Computed values

1T-VS2 [P-3m1], at 4.5 GPa / LDA / volume 14.6 Å³ per atom
Al₆BAs₇ [R3m], +2.25% (0001) biaxial strain, out-of-plane dimension fixed / PET-OMat-S (machine-learned potential) / energy relative to the unstrained cell 11.41 meV/atom / mean in-plane stress, positive in tension 3.464 GPa
Mn₅In [Cmmm], -1% [010] uniaxial strain / r²SCAN (remark: doubtful: it relaxed to a cell whose proportions differ from the given one's by over 8%) / density of states within about 0.2 eV of the Fermi level 0.512 states/eV per atom / spin polarisation near the Fermi level -22.30 % / largest spin moment on one atom 4.108 μB / energy relative to the unstrained cell 0.202 meV/atom / uniaxial stress, positive in tension -0.464 GPa
WTi₂IrO₈ [Cmm2] / PET-OMat-S (machine-learned potential) / lowest optical phonon at the zone centre (negative if imaginary) 113.4 cm⁻¹
PtCuAl₂ [Cmme] / LDA (remark: doubtful: it includes the strain energy of another functional's geometry) / energy of formation -0.64 eV per atom
InGeSb [R3m] / r²SCAN / density 6.483 g/cm³ / mean distance to the nearest neighbour 2.845 Å / lattice constant a 4.050 Å / lattice constant c 33.45 Å / mean distance from the Ge site to its 6 nearest neighbours 2.887 Å
Hf3ZrS8 [P2/m] / r2SCAN+D3(BJ) / energy relative to the R-3m order 0.033 meV/atom
InGaP₂ [P3m1] / PBEsol / hole mass (harmonic mean over directions) 0.191 m_e
BaCaBiBr [R3̄m], with the lattice vectors of BaCaSbBr / r²SCAN / hole mass (harmonic mean over directions) 1.419 m_e / shear modulus (Hill average) 13.92 GPa / Young's modulus (Hill average) 36.44 GPa / elastic constant C11 49.18 GPa / elastic constant C12 27.74 GPa
D019 MoCo₃, +1% equibiaxial strain in (0001) / PBEsol / strain normal to the (0001) plane -0.605 %
Hg₄Be₃Se₂Te₅ [R3m] / PET-OMAD-S (machine-learned potential) (remark: without LO-TO splitting) / top optical phonon 510 cm⁻¹
Li₂YSbS₄ [I4̄m2] / HSE06 / calculated smallest direct gap 0.328 eV